| compound | system | functional | remark | q at E_F of the electrode [e] | change in the electrode's Bader electron count caused by the defect | shortest interatomic distance from the N atom to a bonded neighbor, Hf [angstrom] | Q_Bader(N) [e] |
|---|---|---|---|---|---|---|---|
| N on O's site in a stack of amorphous HfO2 and amorphous SiO2 between TiN(001) electrodes with 1.7 more O per nm² | 5.0 Å from the electrode's outer plane at interface 1 (with the amorphous HfO2), in the amorphous HfO2, at a site bonded to 4 Hf, 8.6×10¹³ per cm² | HSE | one site in one model | -1 | -0.44 | 2.180 | -1.81 |